DFT results

According to ωB97M-V/C-PCM//B3LYP-D4, Si-Si bond oxidation in an aqueous medium with HO2⁻ as the oxidant (silicon represented by a SiH(SiH3)2-SiH3 cluster) (multistep oxidation pathway, [etchant] = 1 M, without additional explicit water) (remark: this method missed its lab check; the change with temperature is unreliable; with so few waters the barrier may be far off) has a log10 k (Eyring, per bond, k in s⁻¹, 80 °C, 1 M etchant) of 7.7. At the LC-ωPBE-D3(BJ)/SMD//B3LYP-D4 level, the aqueous cleavage of the Si-O bond of Si(OH)3-OAl(OH)3⁻ (a cluster model of a silicate of Al) by acid hydrolysis with H3O⁺ (microsolvated by 3 extra waters, 1 mol/L etchant, associative route) (remark: this method missed its lab check; the change with temperature is unreliable; the metal has fewer neighbors than in many solids, so may react far more easily than its film; the metal may hold too few waters; forms with a further bridge, which can be much lower, were left out) shows a log10 k (Eyring, per bond, k in s⁻¹, 80 °C, 1 M etchant) of 0.6. According to PBE0-D3(BJ)/SMD//B3LYP-D4, the Si–Ge bond-breaking reaction in the etching of SiGe by aqueous OH⁻ with N(CH3)4⁺, modeled by the SiH(OH)2-GeH3 cluster (associative mechanism, 3 additional explicit waters, preformed etchant complex at 1 mol/L) (remark: this method missed its lab check; the change with temperature is unreliable; ωB97M-V's barriers for Ge and SiGe are far above those from measured etch rates) has a common logarithm of the transition-state theory (TST) rate per bond per second with 1 molar pre-associated etchant at 80 °C of 5.7. According to r2SCAN-D4/SMD//B3LYP-D4, the aqueous cleavage of the Y-O bond of Y(OH)F(H2O)-OY(OH)2(H2O) (a cluster model of Y2O3) by HF2⁻ (3 further explicit waters, etchant at 1 mol/L, a path on which the metal first binds the new group) (remark: this method missed its lab check; the change with temperature is unreliable; the metal has fewer neighbors than in many solids, so may react far more easily than its film; the metal may hold too few waters; ωB97M-V's barriers on metals are below measured ones; forms with a further bridge, which can be much lower, were left out) has a log10 k (Eyring, per bond, k in s⁻¹, 80 °C, 1 M etchant) of 6.0. At the ωB97M-V/C-PCM//B3LYP-D4 level, the wet-etch step in which aqueous NH2O⁻ cleaves GeH3-H at the Ge-H bond (1 M etchant, +3 explicit H2O, direct reaction, no adduct formed) (remark: this method missed its lab check; the change with temperature is unreliable; a lower path may exist; ωB97M-V's barriers for Ge and SiGe are far above those from measured etch rates) shows a log10 k (Eyring, per bond, k in s⁻¹, 80 °C, 1 M etchant) of -6.1. At the ωB97M-V/C-PCM//B3LYP-D4 level, the aqueous cleavage of the Si-Ge bond of SiH2-Ge on an edge of a ten-atom cage cut from silicon and capped with H, as on a (100) face, with Si elsewhere (a cluster model of SiGe) by F⁻ (microsolvated by 3 extra waters, 1 mol/L etchant, associative route) (remark: this method missed its lab check; the change with temperature is unreliable; ωB97M-V's barriers for Ge and SiGe are far above those from measured etch rates) shows a log10 k (Eyring, per bond, k in s⁻¹, 80 °C, 1 M etchant) of -0.3. According to PBE0-D3(BJ)/SMD//B3LYP-D4, the aqueous cleavage of the Zr-O bond of Zr(OH)3-OZr(OH)3 (a cluster model of ZrO2) by H3PO4 (2 further explicit waters, etchant at 1 mol/L, a path on which the metal first binds the new group) (remark: this method missed its lab check; the change with temperature is unreliable; another path, with a much lower barrier, may be taken instead; the metal has fewer neighbors than in many solids, so may react far more easily than its film; the metal may hold too few waters; ωB97M-V's barriers on metals are below measured ones; forms with a further bridge, which can be much lower, were left out) has a log10 k (Eyring, per bond, k in s⁻¹, 80 °C, 1 M etchant) of 6.5 and a log10 k (Eyring, per bond, k in s⁻¹, 160 °C, 1 M etchant) of 7.7. At the ωB97M-V/C-PCM//B3LYP-D4 level, the Sc-O bond-breaking reaction in wet etching of Sc silicate by aqueous HF (cluster model Sc(OH)2(H2O)-OSi(OH)3) (pathway with the entering group first bound to the metal, at 1 M etchant with 3 more explicit waters) (remark: this method missed its lab check; the change with temperature is unreliable; the metal has fewer neighbors than in many solids, so may react far more easily than its film; the metal may hold too few waters; ωB97M-V's barriers on metals are below measured ones; forms with a further bridge, which can be much lower, were left out) shows a log10 k (Eyring, per bond, k in s⁻¹, 80 °C, 1 M etchant) of 4.5. At the PBE0-D3(BJ)/SMD//B3LYP-D4 level, aqueous In-N scission with the HF/H3O⁺ pair as the etchant (InCl2(H2O)-NHIn(OH)2(H2O) cluster for InN) (reactants plus 3 explicit H2O, preformed etchant complex conc. 1 M, incoming group attaches to the metal first) (remark: this method missed its lab check; the change with temperature is unreliable; the metal has fewer neighbors than in many solids, so may react far more easily than its film; the metal may hold too few waters; ωB97M-V's barriers on metals are below measured ones; forms with a further bridge, which can be much lower, were left out) shows a common logarithm of the transition-state theory (TST) rate per bond per second with 1 molar pre-associated etchant at 80 °C of 2.7. According to r2SCAN-D4/SMD//B3LYP-D4, the aqueous cleavage of the Si-N bond of Si(SiH3)3-NHSiH3 (a cluster model of silicon-rich nitride) by water (helped by H3PO4) (1 M etchant, +3 explicit H2O, direct reaction, no adduct formed) (remark: this method missed its lab check; the change with temperature is unreliable; ωB97M-V's Si-N barriers are far below those from measured etch rates) has a log10 k (Eyring, per bond, k in s⁻¹, 80 °C, 1 M etchant) of 4.8 and a log10 k (Eyring, per bond, k in s⁻¹, 160 °C, 1 M etchant) of 4.4. At the LC-ωPBE-D3(BJ)/SMD//B3LYP-D4 level, the aqueous cleavage of the Si-O bond of Si(OSiH3)(OH)F-OSiH3 (a cluster model of SiO2) by F⁻ with NH4⁺ (3 further explicit waters, etchant at 1 mol/L, its parts already together, associative path) (remark: this method missed its lab check; the change with temperature is unreliable) shows a common logarithm of the transition-state theory (TST) rate per bond per second with 1 molar pre-associated etchant at 80 °C of 0.2. At the r2SCAN-D4/SMD//B3LYP-D4 level, the aqueous cleavage of the Si-Ge bond of SiH2-Ge on an edge of a ten-atom cage cut from silicon and capped with H, as on a (100) face, with Si elsewhere (a cluster model of SiGe) by OH⁻ (1 M etchant, +3 explicit H2O, direct reaction, no adduct formed) (remark: this method missed its lab check; the change with temperature is unreliable; ωB97M-V's barriers for Ge and SiGe are far above those from measured etch rates) shows a log10 k (Eyring, per bond, k in s⁻¹, 80 °C, 1 M etchant) of 4.2. At the PBE0-D3(BJ)/SMD//B3LYP-D4 level, the aqueous cleavage of the Al-N bond of Al(OH)2(H2O)-NHAl(OH)2(H2O) (a cluster model of AlN) by NH3 (3 further explicit waters, etchant at 1 mol/L, a path on which the metal first binds the new group) (remark: this method missed its lab check; the metal has fewer neighbors than in many solids, so may react far more easily than its film; the metal may hold too few waters; ωB97M-V's barriers on metals are below measured ones; forms with a further bridge, which can be much lower, were left out) shows a log10 k (Eyring, per bond, k in s⁻¹, 25 °C, 1 M etchant) of 1.5. At the r2SCAN-D4/SMD//B3LYP-D4 level, the aqueous cleavage of the In-O bond of In(OH)2(H2O)-OZn(OH)(H2O)2 (a cluster model of an oxide of In, Ga, Zn or Sn, such as IGZO or ITO) by acid hydrolysis with H3O⁺ (3 further explicit waters, etchant at 1 mol/L, hydrolysis) (remark: this method missed its lab check; the change with temperature is unreliable; the metal has fewer neighbors than in many solids, so may react far more easily than its film; the metal may hold too few waters; ωB97M-V's barriers on metals are below measured ones; forms with a further bridge, which can be much lower, were left out) shows a log10 k (Eyring, per bond, k in s⁻¹, 80 °C, 1 M etchant) of 8.1 and a log10 k (Eyring, per bond, k in s⁻¹, 160 °C, 1 M etchant) of 8.7. According to PBE0-D3(BJ)/SMD//B3LYP-D4, the Si–Ge bond-breaking reaction in the etching of SiGe by aqueous OH⁻ with N(CH3)4⁺, modeled by the Si(GeH3)3-GeH3 cluster (associative mechanism, 3 additional explicit waters, preformed etchant complex at 1 mol/L) (remark: this method missed its lab check; the change with temperature is unreliable; ωB97M-V's barriers for Ge and SiGe are far above those from measured etch rates) has a common logarithm of the transition-state theory (TST) rate per bond per second with 1 molar pre-associated etchant at 80 °C of 3.0. According to LC-ωPBE-D3(BJ)/SMD//B3LYP-D4, wet-etch cleavage of the Sn–O linkage of Sn(OH)3–OIn(OH)2(H2O) by HF2⁻ in water, a cluster model of an oxide of In, Ga, Zn or Sn such as IGZO or ITO (pathway with the entering group first bound to the metal, at 1 M etchant with 3 more explicit waters) (remark: this method missed its lab check; the change with temperature is unreliable; the metal has fewer neighbors than in many solids, so may react far more easily than its film; the metal may hold too few waters; ωB97M-V's barriers on metals are below measured ones; forms with a further bridge, which can be much lower, were left out) has a log10 k (Eyring, per bond, k in s⁻¹, 80 °C, 1 M etchant) of 2.4. At the PBE0-D3(BJ)/SMD//B3LYP-D4 level, the Si-C bond scission of Si(OH)3-CH2F by water in aqueous solution (cluster model of an as-made or plasma-exposed low-k film) (associative pathway in pure water, 3 extra explicit H2O) (remark: this method missed its lab check; the change with temperature is unreliable) shows a log10 of the per-bond transition state theory rate in s⁻¹ at 80 °C in pure H2O of -14.6 and a log10 of the per-bond transition state theory rate in s⁻¹ at 160 °C in pure H2O of -11.3. According to ωB97M-V/C-PCM//B3LYP-D4, the aqueous cleavage of the Ge-O bond of Ge(OGeH3)2(OH)-OGeH3 (a cluster model of GeO2) by HF with H3O⁺ (3 further explicit waters, etchant at 1 mol/L, its parts already together, associative path) (remark: this method missed its lab check; the change with temperature is unreliable) has a common logarithm of the transition-state theory (TST) rate per bond per second with 1 molar pre-associated etchant at 80 °C of 6.1. At the LC-ωPBE-D3(BJ)/SMD//B3LYP-D4 level, the aqueous oxidation of the Ge-H bond of GeH2(GeH3)-H (a cluster model of germanium) by H2O2 with NH3 (3 further explicit waters, etchant at 1 mol/L, its parts already together, one-step oxidation) (remark: this method missed its lab check; the change with temperature is unreliable; B3LYP-D4 and ωB97M-V disagree, so the saddle may be misplaced; ωB97M-V's barriers for Ge and SiGe are far above those from measured etch rates) shows a common logarithm of the transition-state theory (TST) rate per bond per second with 1 molar pre-associated etchant at 80 °C of -15.3. At the PBE0-D3(BJ)/SMD//B3LYP-D4 level, the reaction of HCl with Ge(OH)F2–OSiH3 (model compound for oxidized SiGe) that cleaves the Ge–O linkage in aqueous solution (associative mechanism, 3 additional explicit waters, preformed etchant complex at 1 mol/L) (remark: this method missed its lab check; the change with temperature is unreliable; another path, with a much lower barrier, may be taken instead) shows a common logarithm of the transition-state theory (TST) rate per bond per second with 1 molar pre-associated etchant at 80 °C of 7.9. According to LC-ωPBE-D3(BJ)/SMD//B3LYP-D4, aqueous-phase scission of the silicon–oxygen bond in SiF3-OSi(OH)3 (a molecular model for SiO2) by HF (+1 explicit H2O, [etchant] = 1 M, associative route) (remark: this method missed its lab check; the change with temperature is unreliable; rough, as its top isn't a saddle) has a log10 k (Eyring, per bond, k in s⁻¹, 80 °C, 1 M etchant) of 5.4. At the ωB97M-V/C-PCM//B3LYP-D4 level, the aqueous cleavage of the Ga-N bond of GaCl2(H2O)-NHGa(OH)2(H2O) (a cluster model of GaN) by F⁻ (3 further explicit waters, etchant at 1 mol/L, a path on which the metal first binds the new group) (remark: this method missed its lab check; the change with temperature is unreliable; the metal has fewer neighbors than in many solids, so may react far more easily than its film; the metal may hold too few waters; ωB97M-V's barriers on metals are below measured ones; forms with a further bridge, which can be much lower, were left out) shows a log10 k (Eyring, per bond, k in s⁻¹, 80 °C, 1 M etchant) of 7.1. According to ωB97M-V/SMD//B3LYP-D4, the aqueous oxidation of the Si-Sb bond of SiH2(OH)-SbH2 (a cluster model of antimony-doped silicon) by peracetic acid (3 additional explicit water molecules, 1 M etchant, stepwise oxidation) (remark: this method missed its lab check) has a log10 k (Eyring, per bond, k in s⁻¹, 25 °C, 1 M etchant) of -2.3 and a log10 of the bimolecular Eyring rate constant per bond (L mol⁻¹ s⁻¹, 25 °C, dilute limit) of -2.3. At the r2SCAN-D4/SMD//B3LYP-D4 level, F⁻-mediated aqueous Si-O bond scission in Si(CH2Cl)(CH3)2-OSiH3, modelling a silylated oxide or a low-k film (microsolvated by 3 extra waters, 1 mol/L etchant, associative route) (remark: this method missed its lab check; the change with temperature is unreliable) shows a log10 k (Eyring, per bond, k in s⁻¹, 80 °C, 1 M etchant) of -0.7. At the r2SCAN-D4/SMD//B3LYP-D4 level, the aqueous cleavage of the Ti-O bond of Ti(OH)3-OTi(OH)3 (a cluster model of TiO2) by HF2⁻ (3 further explicit waters, etchant at 1 mol/L, a path on which the metal first binds the new group) (remark: this method missed its lab check; the change with temperature is unreliable; the metal has fewer neighbors than in many solids, so may react far more easily than its film; the metal may hold too few waters; ωB97M-V's barriers on metals are below measured ones; forms with a further bridge, which can be much lower, were left out) shows a log10 k (Eyring, per bond, k in s⁻¹, 80 °C, 1 M etchant) of 7.2. According to ωB97M-V/C-PCM//B3LYP-D4, HF-driven scission of the Ge–O bond of Ge(GeH3)(OH)2–OGeH3, a cluster model of native germanium oxide, in aqueous solution (microsolvated by 3 extra waters, 1 mol/L etchant, associative route) (remark: this method missed its lab check; the change with temperature is unreliable) has a log10 k (Eyring, per bond, k in s⁻¹, 80 °C, 1 M etchant) of 2.6. At the LC-ωPBE-D3(BJ)/SMD//B3LYP-D4 level, the aqueous oxidation of the Si-Si bond of SiF3-SiH2BH3⁻ (a cluster model of boron-doped silicon) by peracetic acid (3 further explicit waters, etchant at 1 mol/L, multistep oxidation) (remark: this method missed its lab check; the change with temperature is unreliable) shows a log10 k (Eyring, per bond, k in s⁻¹, 80 °C, 1 M etchant) of -1.2. According to ωB97M-V/C-PCM//B3LYP-D4, the aqueous cleavage of the Si-N bond of Si(NH2)(OH)2-NH2 (a cluster model of silicon nitride) by the HO2⁻ anion with its O-O bond intact (microsolvated by 3 extra waters, 1 mol/L etchant, associative route) (remark: this method missed its lab check; the change with temperature is unreliable; ωB97M-V's Si-N barriers are far below those from measured etch rates) has a log10 k (Eyring, per bond, k in s⁻¹, 80 °C, 1 M etchant) of 6.6. According to LC-ωPBE-D3(BJ)/SMD//B3LYP-D4, the water-induced splitting of the Si–N linkage of SiF3-NHSi(NH2)3 (a molecular model of silicon nitride) in aqueous media (associative pathway in pure water, 3 extra explicit H2O) (remark: this method missed its lab check; the change with temperature is unreliable; ωB97M-V's Si-N barriers are far below those from measured etch rates) has a log10 of the per-bond transition state theory rate in s⁻¹ at 80 °C in pure H2O of 4.8 and a log10 of the per-bond transition state theory rate in s⁻¹ at 160 °C in pure H2O of 6.1. According to r2SCAN-D4/SMD//B3LYP-D4, the aqueous cleavage of the Si-N bond of Si(OSiH3)(NH2)2-NHSiH3 (a cluster model of silicon oxynitride) by water (helped by NH3) (3 further explicit waters, etchant at 1 mol/L, associative path) (remark: this method missed its lab check; the change with temperature is unreliable; probably overstates the barrier, as another protonated group would leave first; ωB97M-V's Si-N barriers are far below those from measured etch rates) has a log10 k (Eyring, per bond, k in s⁻¹, 80 °C, 1 M etchant) of 4.3. According to ωB97M-V/C-PCM//B3LYP-D4, HF-induced Si–O scission of SiF3-OSi(NH2)3 (SiON cluster model) in water (microsolvated by 3 extra waters, 1 mol/L etchant, associative route) (remark: this method missed its lab check; the change with temperature is unreliable) has a log10 k (Eyring, per bond, k in s⁻¹, 80 °C, 1 M etchant) of 7.4. At the LC-ωPBE-D3(BJ)/SMD//B3LYP-D4 level, the aqueous-phase oxidation of In(OH)2(H2O)-SbH2 (a model cluster for InSb) with Br2 at the In-Sb bond (3 additional explicit water molecules, 1 M etchant, stepwise oxidation) (remark: this method missed its lab check; the change with temperature is unreliable; the metal has fewer neighbors than in many solids, so may react far more easily than its film; the metal may hold too few waters; ωB97M-V's barriers on metals are below measured ones) shows a log10 k (Eyring, per bond, k in s⁻¹, 80 °C, 1 M etchant) of 8.2.